First-principles data

When Mg at the coincidence interface of Cu(111) with β-Si3N4(0001) (one solute atom per 0.50 nm², matched at 9:1 surface cells, rotated by 0°, Si3N4 strained by -0.3% and -0.3%) is calculated with RPBE (remark: the same calculation in r2SCAN missed its lab check; an idealized interface, with no sites tried inside the Si3N4; the conductor would break within itself first; the fracture surfaces are metastable; includes a transfer of charge that parted faces wouldn't have), the ΔW$_{sep}$ per solute atom (Rice-Wang), solute on the Si$_3$N$_4$ fracture surface, negative for embrittlement is -0.28 eV.
We ran PBEsol on Sn at a Σ = 13 (510)[001] symmetric tilt GB in body-centred cubic Mo (1 solute atom per 0.76 nm²) (remark: only its sign in r2SCAN was checked against measurements) and found that its effect of solute on work of separation, per solute atom, Rice-Wang (positive = cohesion-enhancing, negative = embrittling), ground-state solute site on either fracture surface is -1.68 eV.
When S in place of Co at the CoAl(110) / 3C-SiC(111) (Si-terminated) coincidence interface (area per solute 0.90 nm², supercell with 8:11 surface cells, rotation angle 12.4°, in-plane strains in SiC of 3.1% and -3.3%) is calculated with RPBE (remark: the same calculation in r2SCAN missed its lab check; an idealized interface, with no sites tried inside the SiC; the host has moments that may be an artifact; the interface was relaxed in a higher electronic state), the ΔW$_{sep}$ per solute atom (Rice-Wang), solute on the CoAl fracture surface, negative for embrittlement is -1.47 eV.
We ran PBEsol on Ru segregant at the Ti-terminated Mo(110)/TiN(111) coincidence interface (area per solute 0.98 nm², supercell with 14:13 surface cells, rotation angle 0.8°, in-plane strains in TiN of 0.2% and -2.7%) (remark: the same calculation in r2SCAN missed its lab check; an idealized interface, with no sites tried inside the TiN) and found that its ΔW$_{sep}$ per solute atom (Rice-Wang), solute on the TiN fracture surface, negative for embrittlement is 0.38 eV.
When B segregant at the Σ11 (113)[1-10] STGB in fcc Cu (1 solute atom per 0.85 nm²) is calculated with PBEsol (remark: only its sign in r2SCAN was checked against measurements), the Rice-Wang change in work of separation per solute atom, solute left in its as-cleaved position (negative if embrittling) is 0.42 eV.
When Si at the (10-11)[1-210] symmetric tilt grain boundary of hcp Ru (1 solute atom per 0.66 nm²) is calculated with PBEsol (remark: only its sign in r2SCAN was checked against measurements), the effect of solute on work of separation, per solute atom, Rice-Wang (positive = cohesion-enhancing, negative = embrittling), ground-state solute site on either fracture surface is -0.63 eV.
When H solute atom at the [001] symmetric tilt Σ5 (310) grain boundary in face-centred cubic Ir (1 solute atom per 0.94 nm²) is calculated with RPBE (remark: only its sign in r2SCAN was checked against measurements), the effect of solute on work of separation, per solute atom, Rice-Wang (positive = cohesion-enhancing, negative = embrittling), ground-state solute site on either fracture surface is -0.95 eV.
When C at the coincidence interface of Ru(0001) with β-Si$_3$N$_4$(0001) (area per solute 1.58 nm², supercell with 25:3 surface cells, rotation angle 30°, in-plane strains in Si$_3$N$_4$ of 2.6% and 2.6%) is calculated with r2SCAN (remark: this method missed its lab check; an idealized interface, with no sites tried inside the Si3N4; includes a transfer of charge that parted faces wouldn't have), the ΔW$_{sep}$ per solute atom (Rice-Wang), solute on the Si$_3$N$_4$ fracture surface, negative for embrittlement is 0.96 eV and the change in work of separation per unit area, solute on the Si$_3$N$_4$ fracture surface is 0.10 J m-2.
We ran PBEsol on WSi$_2$ (C11b), (103)[010] symmetric tilt GB, Cu on W site (1 solute atom per 1.00 nm²) (remark: not checked against measurements) and found that its effect of solute on work of separation, per solute atom, Rice-Wang (positive = cohesion-enhancing, negative = embrittling), ground-state solute site on either fracture surface is -2.21 eV.
When Co at the Σ9 (114)[1-10] symmetric tilt grain boundary in fcc Rh (one solute atom per 1.23 nm²) is calculated with RPBE (remark: only its sign in r2SCAN was checked against measurements; the fracture surfaces are metastable), the effect of solute on work of separation, per solute atom, Rice-Wang (positive = cohesion-enhancing, negative = embrittling), ground-state solute site on either fracture surface is -0.10 eV.
When Si substituting for Al at the Σ5 (310)[001] symmetric tilt grain boundary in IrAl with the CsCl structure (1 solute atom per 0.85 nm²) is calculated with r2SCAN (remark: not checked against measurements), the effect of solute on work of separation, per solute atom, Rice-Wang (positive = cohesion-enhancing, negative = embrittling), ground-state solute site on either fracture surface is -0.70 eV, the change in work of separation per area, solute in the most favourable surface site on either side of the fracture is -0.13 J m-2 and the FS segregation energy of the solute from a substitutional site in bulk IrAl, minimum-energy site on either fracture surface (negative = bound) is -1.50 eV.
When S at the Cu(001)/TiN(001) coincidence interface (area per solute 0.83 nm², supercell with 13:9 surface cells, rotation angle 33.7°, in-plane strains in TiN of 1.5% and 1.5%) is calculated with RPBE (remark: the same calculation in r2SCAN missed its lab check; an idealized interface, with no sites tried inside the TiN), the Rice-Wang strengthening energy per solute atom (positive = strengthening, negative = embrittling), solute remaining on the Cu surface is -1.75 eV.
We ran RPBE on NiSi (MnP prototype), (110) twin boundary, H interstitial (1 solute atom per 0.68 nm²) (remark: not checked against measurements; the fracture surfaces are metastable) and found that its effect of solute on work of separation, per solute atom, Rice-Wang (positive = cohesion-enhancing, negative = embrittling), ground-state solute site on either fracture surface is -1.26 eV.
When interstitial C at the coincidence interface of Al-terminated θ-CuAl2(001) with O-terminated α-quartz SiO2(0001) (area per solute 1.08 nm², supercell with 3:5 surface cells, rotation angle 15°, in-plane strains in SiO$_2$ of 3.5% and -0.4%) is calculated with PBEsol (remark: the same calculation in r2SCAN missed its lab check; an idealized interface, with no sites tried inside the SiO2; the partner has distorted; the conductor would break within itself first; the fracture surfaces are metastable; the bare oxygen-rich face may have a lower form), the ΔW$_{sep}$ per solute atom (Rice-Wang), solute on the CuAl$_2$ fracture surface, negative for embrittlement is 0.71 eV.
When zinc at the commensurate interface between Cu(111) and the Ta-terminated (0001) surface of trigonal Ta$_2$N (area per solute 0.72 nm², supercell with 13:9 surface cells, rotation angle 13.9°, in-plane strains in Ta$_2$N of -1.2% and -1.2%) is calculated with RPBE (remark: the same calculation in r2SCAN missed its lab check; an idealized interface, with no sites tried inside the Ta2N; the conductor would break within itself first), the ΔW$_{sep}$ per solute atom (Rice-Wang), solute on the Ta$_2$N fracture surface, negative for embrittlement is -0.06 eV.
When Al segregant at the coincidence interface between Ir(111) and β-Si$_3$N$_4$(0001) (area per solute 1.60 nm², supercell with 25:3 surface cells, rotation angle 30°, in-plane strains in Si$_3$N$_4$ of 3.2% and 3.2%) is calculated with r2SCAN (remark: this method missed its lab check; an idealized interface, with no sites tried inside the Si3N4; may not be fully relaxed; includes a transfer of charge that parted faces wouldn't have), the ΔW$_{sep}$ per solute atom (Rice-Wang), solute on the Si$_3$N$_4$ fracture surface, negative for embrittlement is 2.33 eV and the change in work of separation per unit area, solute on the Si$_3$N$_4$ fracture surface is 0.23 J m-2.